At the PBEsol level, Ge₃Si₅ (space group #8) (+1.5% biaxial strain in the (100) plane) shows a volume of 22.5 Å³/atom.
According to PET-OMat-S (machine-learned potential), CdZnSSe (space group #156) (-0.8% uniaxial strain along [0001]) has a volume of 24.8 Å³/atom.
According to PBE+U, SrPbTi₂O₆ (space group #44) (+3% uniaxial strain along [001]) has a mean electron mass of 0.98 m_e.
According to MS2, Lu₂YSc₃O₉ (space group #156) (+1.5% biaxial strain in the (0001) plane) has a volume of 12.1 Å³/atom.